DFT results

The (0001) surface of HfTa2Nb2 (space group R-3m) (9.5 Å film) was studied in PBEsol, where its DOS within ~0.2 eV of EF equals 1.429 states/eV per atom.
Within BEEF-vdW, a (110) film of WIr3Co2 (about 8 Å thick (on the ordered crystal's own axes), with Ni for the outermost Co) is found to have a DOS within ~0.2 eV of EF of 1.345 states/eV per atom, a spin polarization near the Fermi level of -16.31 % and a highest spin moment of any atom of 1.210 μ_B.
Within r²SCAN, ordered Sc₄Se₀.₅S₂.₅ (space group Immm, orthorhombic) is found to have a heat of formation of -1.77 eV atom⁻¹.
The (100) surface plane of RhAs (rhodium monoarsenide) (space group Pnma, orthorhombic) (film 8.4 angstroms in thickness) was studied in r²SCAN, where its γ_surf equals 1.63 J/m².
Ti₃MnO₈ (space group Cm, monoclinic) was studied in PBEsol, where its polycrystalline transverse sound velocity equals 4.199 km/s and its elastic Debye temperature θD equals 622.2 K.
A neutral copper vacancy (next to 4 Ag, 4 Co and 4 Cu) in CoAgCu₃ (space group I4mm, tetragonal) (25 atoms per supercell, pure elements as reference) was studied in r2SCAN+rVV10 (remark: doubtful: it includes the strain energy of another functional's geometry), where its formation energy E_f equals 0.96 eV.
Sc₃RuAl₃Sn₂ (space group P6̄2m, hexagonal) was studied in r²SCAN, where its atomic volume equals 19.6 Å3/atom.
Within HSE06, a neutral tellurium vacancy (site 7 of 8) in MgCd₆HgTe₈ (space group P1, triclinic) (calculated in a cell of 32 atoms) is found to have a computed width of the largest electronic gap close to EF of 1.473 eV and a computed HOMO-LUMO gap of 1.473 eV.
Neutral antisite scandium on the hafnium sublattice (site 2 of 3) in Sc₃Hf₅N₈ (space group R3̄m, rhombohedral) (calculated in a cell of 32 atoms) was studied in r²SCAN, where its mean radial shift ⟨Δr⟩ of the defect's first neighbours (negative if inward) equals 0.014 angstrom and its greatest distance moved by any host atom equals 0.016 angstrom.
Within HSE06, a Sc₂ZrN₂(112̄0) slab (space group R3̄m, rhombohedral) (film 6.4 angstroms in thickness) is found to have a DOS within ~0.2 eV of EF of 0.377 states/eV per atom.
Al substituting for Ge (site 4 of 5) in Ge15Si (space group Fmm2) (1 in 30) was studied in HSE06, where its computed width of the largest electronic gap close to EF equals 0.668 eV and its computed HOMO-LUMO gap equals 0.000 eV.
Within rSCAN, a Ga₃As₂Sb(101̄0) slab (space group P31m, trigonal) (film 12.3 angstroms in thickness) is found to have a computed electronic band gap of 1.13 eV.
Within HSE06, ordered MgAs₀.₅P₃.₅ (space group P1, triclinic) is found to have an atomic volume of 20.0 Å3/atom.
Bi substituting for Mo (next to 2 S and 4 Te) in TiMo3S2Te6 (space group Pm) (1 in 6) was studied in LDA, where its DOS within ~0.4 eV of EF equals 0.638 states/eV per atom.
Within r2SCAN+rVV10, a Co₃Ni₂O₈(100) slab (space group C2/m, monoclinic) (film 13.3 angstroms in thickness) is found to have a work function φ of 5.65 eV.
Within HSEsol, tungsten replacing zirconium in ZrZn₃ (space group Pm3̄m, cubic) (sublattice concentration 1/8) is found to have a DOS within ~0.4 eV of EF of 0.465 states/eV per atom.